HfZrO4 (HZO) in P21, point defect Ti_Zr, alloy with an ordered atomic arrangement; HSE06; Ti–O nearest-neighbour bond length for charge +2 1.85 Å; Ti off-site displacement, q = +2 0.38 Å; Ti–O nearest-neighbour bond length for charge 0 1.86 Å; Ti off-site displacement, q = 0 0.08 Å; Ti–O nearest-neighbour bond length for charge -1 2.04 Å; Ti off-site displacement, q = -1 0.09 Å
ZnInGaO4 (indium gallium zinc oxide) in R3m, point defect Ti_i; r2SCAN (remark: the guest may have taken a host atom's site); Ti–O nearest-neighbour bond length for charge +4 1.82 Å
monoclinic hafnium oxide in P21/c, point defect Ti_i; r2SCAN; Ti–O nearest-neighbour bond length for charge +4 1.83 Å; Ti–O nearest-neighbour bond length for charge +1 2.02 Å; Ti–O nearest-neighbour bond length for charge -1 2.05 Å; Ti–O nearest-neighbour bond length for charge -2 2.07 Å